Computed values

Within DFT-LDA, Ge-doped antipolar orthorhombic Pbca Hf0.5Zr0.5O2 with 6.25% of the cation sites occupied by Ge (epitaxially strained to the (001) plane of the polar phase at -3% biaxial strain, in its own lowest-energy orientation, single Hf15Zr15Ge2O64 SQS) (remark: not checked against measurements) is found to have a shortest edge of the pseudocubic cell of 4.827 Å, a middle edge of the pseudocubic cell of 5.058 Å and a longest edge of the pseudocubic cell of 5.203 Å.
Gd-doped monoclinic HfO2 (P21/c) with Gd on 6.25% of cation sites and charge-compensating vacancies on 1.56% of O sites (epitaxially strained to the (111) plane of the polar phase at -1% biaxial strain, in its own lowest-energy orientation, single Hf30Gd2O63 SQS) was studied in DFT-LDA (remark: not checked against measurements; the monoclinic phase is strongly distorted), where its shortest edge of the pseudocubic cell equals 5.032 Å, its middle edge of the pseudocubic cell equals 5.107 Å and its longest edge of the pseudocubic cell equals 5.272 Å.
HfO2 in the centrosymmetric orthorhombic Pbcn structure with aluminum and titanium substituting for 6.25% and 3.12% of the cations, respectively, and charge-balancing vacancies at 1.56% of the oxygen positions (zero pressure, one Hf29Al2TiO63 SQS) was studied in GGA-PBEsol (remark: not checked against measurements), where its shortest edge of the pseudocubic cell equals 4.886 Å, its middle edge of the pseudocubic cell equals 5.157 Å and its longest edge of the pseudocubic cell equals 5.651 Å.
Ba-doped monoclinic ZrO2 (P21/c) with Ba on 3.12% of cation sites and charge-compensating vacancies on 1.56% of O sites (epitaxially strained to the (111) plane of the polar phase at +1% biaxial strain, in its own lowest-energy orientation, single Zr31BaO63 SQS) was studied in r²SCAN (remark: not checked against measurements), where its shortest edge of the pseudocubic cell equals 4.978 Å, its middle edge of the pseudocubic cell equals 5.150 Å and its longest edge of the pseudocubic cell equals 5.340 Å.
HfO2 with the monoclinic P21/c structure and dual cation substitution by La (3.12%) and Nb (3.12%) (zero pressure, one Hf30LaNbO64 SQS) was studied in DFT-LDA (remark: not checked against measurements), where its shortest edge of the pseudocubic cell equals 5.065 Å, its middle edge of the pseudocubic cell equals 5.157 Å and its longest edge of the pseudocubic cell equals 5.218 Å.
monoclinic (P21/c) HfO2 with Sc on 3.12% of the cation sites and Nb on 3.12% of the cation sites (stress-free, one quasi-random Hf30ScNbO64 cell) was studied in r2SCAN+rVV10 (remark: not checked against measurements), where its shortest edge of the pseudocubic cell equals 5.085 Å, its middle edge of the pseudocubic cell equals 5.178 Å and its longest edge of the pseudocubic cell equals 5.256 Å.
Within GGA-PBEsol, antipolar orthorhombic (Pbca) HfO2 with Si on 12.5% of the cation sites, with the dopants filling adjacent cation planes in turn, normal to the polar phase's c axis (σ = 0, Hf28Si4O64 supercell) (remark: not checked against measurements) is found to have a shortest edge of the pseudocubic cell of 4.989 Å, a middle edge of the pseudocubic cell of 5.005 Å and a longest edge of the pseudocubic cell of 5.189 Å.
monoclinic (P21/c) ZrO2 with Er on 12.5% of the cation sites and compensating vacancies on 3.12% of the O sites (stress-free, one quasi-random Zr28Er4O62 cell) was studied in r²SCAN (remark: not checked against measurements), where its shortest edge of the pseudocubic cell equals 5.194 Å, its middle edge of the pseudocubic cell equals 5.238 Å and its longest edge of the pseudocubic cell equals 5.352 Å.
O-deficient Si-doped monoclinic HfO2 (P21/c), 3.12% of cations replaced by Si and 3.12% of O sites vacant without charge compensation (zero pressure, one Hf31SiO62 SQS) was studied in HSE (remark: not checked against measurements), where its shortest edge of the pseudocubic cell equals 5.140 Å, its middle edge of the pseudocubic cell equals 5.146 Å and its longest edge of the pseudocubic cell equals 5.314 Å.
Gd-doped monoclinic Hf0.5Zr0.5O2 (P21/c) with Gd on 12.5% of cation sites and charge-compensating vacancies on 3.12% of O sites (epitaxially strained to the (001) plane of the polar phase at +2% biaxial strain, in its own lowest-energy orientation, single Hf14Zr14Gd4O62 SQS) was studied in r²SCAN (remark: not checked against measurements), where its shortest edge of the pseudocubic cell equals 5.191 Å, its middle edge of the pseudocubic cell equals 5.200 Å and its longest edge of the pseudocubic cell equals 5.391 Å.
Within GGA-PBEsol, Ga-doped monoclinic Hf0.5Zr0.5O2 (P21/c) with Ga on 6.25% of cation sites and charge-compensating vacancies on 1.56% of O sites (epitaxially strained to the (001) plane of the polar phase at +3% biaxial strain, in its own lowest-energy orientation, single Hf15Zr15Ga2O63 SQS) (remark: not checked against measurements) is found to have a shortest edge of the pseudocubic cell of 5.084 Å, a middle edge of the pseudocubic cell of 5.174 Å and a longest edge of the pseudocubic cell of 5.392 Å.
Within r²SCAN, HfO2 in the tetragonal P42/nmc phase with 12.5% titanium substitution on the cation sublattice (epitaxially strained to the (111) plane of the polar phase at -2% biaxial strain, in its own lowest-energy orientation, single Hf28Ti4O64 SQS) (remark: not checked against measurements; the tetragonal cell is distorted, and is tetragonal only on average) is found to have a shortest edge of the pseudocubic cell of 5.030 Å, a middle edge of the pseudocubic cell of 5.034 Å and a longest edge of the pseudocubic cell of 5.253 Å.
Si-doped antipolar orthorhombic Pbca ZrO2 with 6.25% of the cation sites occupied by Si (epitaxially strained to the (001) plane of the polar phase at +1% biaxial strain, in its own lowest-energy orientation, single Zr30Si2O64 SQS) was studied in GGA-PBEsol (remark: not checked against measurements), where its shortest edge of the pseudocubic cell equals 4.951 Å, its middle edge of the pseudocubic cell equals 5.089 Å and its longest edge of the pseudocubic cell equals 5.343 Å.
monoclinic (P21/c) HfO2 with Sc on 12.5% of the cation sites and F on 6.25% of the anion sites (stress-free, one quasi-random Hf28Sc4O60F4 cell) was studied in GGA-PBEsol (remark: not checked against measurements), where its shortest edge of the pseudocubic cell equals 5.108 Å, its middle edge of the pseudocubic cell equals 5.162 Å and its longest edge of the pseudocubic cell equals 5.279 Å.
Within GGA-PBEsol, N-doped antipolar Pbca Hf0.5Zr0.5O2 (9.38% of anion sites) with charge-compensating vacancies on 4.69% of the O sites (zero pressure, one Hf16Zr16O55N6 SQS) (remark: not checked against measurements) is found to have a shortest edge of the pseudocubic cell of 5.038 Å, a middle edge of the pseudocubic cell of 5.112 Å and a longest edge of the pseudocubic cell of 5.180 Å.
Within DFT-LDA, (V, N)-codoped Hf0.5Zr0.5O2 in the antipolar Pbca structure (12.5% cation and 6.25% anion substitution, respectively) (zero pressure, one Hf14Zr14V4O60N4 SQS) (remark: not checked against measurements) is found to have a shortest edge of the pseudocubic cell of 4.923 Å, a middle edge of the pseudocubic cell of 4.990 Å and a longest edge of the pseudocubic cell of 5.154 Å.